{"compound": "K2MgSiS4", "space_group": "P42/mcm", "method": "r²SCAN+rVV10", "shear modulus μ [GPa]": 20, "tensile modulus [GPa]": 51}
{"compound": "osmium disilicide (OsSi2)", "space_group": "C2/m", "method": "r2SCAN", "calculated density [g/cc]": 9.64, "E_hull (compound itself excluded from the hull) [meV per atom]": 72, "cohesive energy E_c [eV per atom]": 6.23, "total DOS at the Fermi energy [per eV per atom]": 0.09, "experiment": "OsSi2 (orthorhombic, Cmce): density = 9.66 g/cm³"}
{"compound": "SrLaAlTiO6", "space_group": "R3", "method": "r2SCAN", "ε_elec from r2SCAN": 4.76}
{"compound": "WCoSi", "space_group": "Ama2", "method": "r2SCAN", "volume [Å³ per atom]": 12}
{"compound": "KCu3O4", "space_group": "P4/mmm", "system": "(001) surface", "method": "r²SCAN+U+rVV10", "remark": "may be polar", "E_surf [J/m^2]": 0.6}
{"compound": "ReOsB3", "space_group": "Pnnm", "system": "single copper impurity atom", "method": "r2SCAN", "solution energy of Cu [eV]": 2.32, "solution enthalpy ΔH_sol of Cu at the solid solubility limit [eV]": 2.32, "volume change per Cu solute atom [Å^3]": -1.3, "change in heat of solution ΔH_sol on going from the elemental reference to saturation [eV]": 0.00}
{"compound": "AgCu2PS4", "space_group": "Pmn21", "system": "Ni on Cu's site", "method": "the study of a defect (r²SCAN, along one configuration coordinate)", "RT width of the acceptor PL band [eV]": 0.26, "Huang-Rhys factor of the defect": 5.8}
{"compound": "Sr16AuZr7O30(O2)", "space_group": "P1", "method": "r²SCAN0", "computed energy gap [eV]": 3.5}
{"compound": "GdGa18B5N24", "space_group": "P1", "method": "r2SCAN", "E_hull (compound itself excluded from the hull) [meV per atom]": 218, "cohesive energy E_c [eV per atom]": 4.82}
{"compound": "FeNi3Si2P10(-111)", "space_group": "P-1", "system": "spin polarisation off", "method": "r2SCAN", "E_surf [J/m^2]": 1.2}
{"compound": "ordered Rb0.25Na0.5Li0.25ScO2(0001)", "space_group": "P63/mmc", "method": "HSE06, as a correction to r²SCAN", "HSE06 ionization potential of the most stable surface [eV]": 1.62, "HSE06 electron affinity [eV]": -3.65}
{"compound": "Li5Ni2Co3O10", "space_group": "P-1", "method": "r²SCAN+U", "calculated density [g/cc]": 4.92, "E_hull (compound itself excluded from the hull) [meV per atom]": 32}
{"compound": "SrHf7N8", "space_group": "Fm-3m", "method": "r2SCAN", "calculated density [g/cc]": 12.38, "E_hull (compound itself excluded from the hull) [meV per atom]": 103, "cohesive energy E_c [eV per atom]": 7.03, "total DOS at the Fermi energy [per eV per atom]": 0.27}
{"compound": "NaNbSe2", "space_group": "P63/mmc", "method": "the study of doping limits (r²SCAN+rVV10, against HSE06's band edges)", "E_pin(p-type) − E_VBM [eV]": -2.69, "CBM energy minus n-type Fermi-level pinning energy [eV]": 0.56}
{"compound": "CsTaWN4", "space_group": "R-3m", "method": "HSE06", "computed smallest direct band-gap energy E_g,dir [eV]": 3.12}
{"compound": "ordered Rb0.75Na0.125Li0.125Si", "space_group": "P213", "system": "spin polarisation off", "method": "r²SCAN+rVV10", "formation energy [eV per atom]": -0.1}
{"compound": "LiCu2PSe4", "space_group": "I-4", "method": "PBEsol", "computed smallest direct band-gap energy E_g,dir [eV]": 0.60}
{"compound": "KAl3Si2F18", "space_group": "P-3m1", "method": "r2SCAN", "net magnetization [Bohr magnetons per atom]": 0.0}
{"compound": "LaSc2TlN(110)", "space_group": "P4/mmm", "method": "r2SCAN", "E_vac − E_F [eV]": 3.3}
{"compound": "ordered MgTe0.25Se0.75", "space_group": "R3m", "method": "r²SCAN+rVV10", "K_0 [GPa]": 47}
{"compound": "Ge2MoO6(100)", "space_group": "C2/c", "method": "r²SCAN+U", "E_surf [J/m^2]": 0.6}
{"compound": "MgPt3In5Te", "space_group": "Fmm2", "method": "PBEsol", "net magnetization [Bohr magnetons per atom]": 0.0}
{"compound": "MnCo5Al6", "space_group": "Cmmm", "method": "r2SCAN", "volume [Å³ per atom]": 12}
{"compound": "SnGeO2F4", "space_group": "P-1", "method": "r²SCAN+rVV10", "formation energy [eV per atom]": -2.3}